Computed values

Q: What does DFT (r2SCAN) give for orthorhombic intermetallic ScZrTaV (Pmm2) (under biaxial strain of +2.25% in the (001) plane, other dimensions fixed)?
A: The theoretical band gap is 0.00 eV.

Task: estimate the r²SCAN0 result for rhombohedral PZT 50/50 (Pb2ZrTiO6) (R3m).
Answer: theoretical band gap 5.22 eV

Task: estimate the GW (G₀W₀@PBEsol) result for triclinic HfGeSi2N4O2 (P1).
Answer: theoretical band gap 5.33 eV

Task: estimate the DFT (r2SCAN) result for Mo4Cr4CN7 (P3m1) (-2% biaxial strain in the (0001) plane) (remark: doubtful).
Answer: theoretical band gap 0.00 eV

Task: estimate the HSE06@PBE result for monoclinic CdZn2SSe2 (Cm) (-1% strain applied along the [100] axis).
Answer: theoretical band gap 1.91 eV

Task: estimate the DFT-LDA result for tetragonal PTO.
Answer: theoretical band gap 1.52 eV

Q: What does PW91 give for orthorhombic TiHfO4 (titanium hafnium oxide) (Cmmm) (using the GeHfO4 cell parameters)?
A: The theoretical band gap is 2.23 eV.
Experimentally, TiHfO4 (orthorhombic, Pbcn) has an optical gap of 3.42 eV (film, annealed, indirect allowed transition, XPS Hf:Ti 0.38:0.62, optical absorption).

Q: What does hybrid DFT (HSE06) give for an isolated sheet of CoPd5Br2 (cobalt palladium bromide) (using the CoPd5I2 cell parameters)?
A: The theoretical band gap is 0.00 eV.

Q: What does HSE06@PBE give for quicklime (CaO) (at a pressure of 4 GPa)?
A: The theoretical band gap is 5.61 eV.
Experiment gives CaO (rocksalt, Fm-3m) at ambient pressure a band gap of 6.9 eV.

Q: What does PBE+D3(BJ) give for Li2AuBi (F-43m)?
A: The theoretical band gap is 0.00 eV.

Task: estimate the DFT-LDA result for delafossite LuAgO2.
Answer: theoretical band gap 2.29 eV

Q: What does r²SCAN+D3(BJ) give for hexagonal phosphorus(V) fluoride (PF5) (P63/mmc) (+2.25% [1-100]/[0001] shear strain)?
A: The theoretical band gap is 8.46 eV.

Q: What does DFT (r2SCAN) give for monoclinic intermetallic Ta4Co7Ni (C2/m)?
A: The theoretical band gap is 0.00 eV.

Task: estimate the DFT (PBEsol) result for tetragonal SrFeNSe2 (P4/mmm).
Answer: theoretical band gap 0.00 eV

Q: What does DFT (PBEsol) give for fluorite cadmium(II) fluoride (Fm-3m) (-4.5% strain applied along the [110] axis)?
A: The theoretical band gap is 2.91 eV.
Experimentally, unstrained CdF2 (cubic fluorite, Fm-3m) has a band gap of 8.0 eV.

Task: estimate the HSE06@PBE result for tetragonal Cs2CdPbBr6 (cesium cadmium lead bromide) (P4/mmm) ((100) plane strained biaxially by +1.5%).
Answer: theoretical band gap 1.44 eV